Task: estimate the rev-vdW-DF2 result for cyclo[CH(O)CH₂CH₂CHCHCH₂CH₂CH]* + O* → cyclo[CCH₂CH₂CH(O)CHCH₂CH₂CH]* + OH* on Ru(0001).
Answer: C-H distance in the transition state (breaking bond) 1.51 Å, H-O distance in the transition state (forming bond) 1.30 Å, magnitude of the transition state's imaginary frequency (rigid slab) 1508 cm-1, net Bader charge on the adsorbate in the transition state -1.62 e and zero-point correction to the forward barrier -0.13 eV